crystal  space group  theory  net magnetic moment [μB per atom]
Rh6SbTe15  #146  r2SCAN  0.00
Cd3AsI3  #160  r2SCAN  0.00